First-principles data

LAK on r2SCAN geometries gives a Ga atom (neighbours O at 1.87, 1.92, 1.98, 1.99 and 2.06 Å; nearest metal In at 3.00 Å; 4.92 Å from the defect) at an O vacancy (charge +1; the missing O was bonded to 1 In, 1 Ga and 2 Zn; nearest metals Ga at 1.8 Å, In at 2.1 Å, Zn at 2.3 Å, Zn at 2.5 Å and In at 3.6 Å) in a-InGaZnO4 obtained at a quenching rate of 270 K ps⁻¹ (remark: a learned potential made the glass; this form is never the stable one in HSE06) a s-like net spin within the atom's PAW radius of 0.004 electrons, an atomic p spin population (PAW sphere) of 0.004 electrons and a d-orbital spin population in the atom's PAW sphere of 0.001 electrons.